[r²SCAN+rVV10 shifted to the HSE06 gap] C14H13BrO4 (space group P-1): refractive index at 589 nm nearly parallel to a* = 1.61, refractive index at 589 nm in a direction 48° from the b axis = 1.77, principal refractive index at 589 nm (axis inclined 39° to c) = 2.11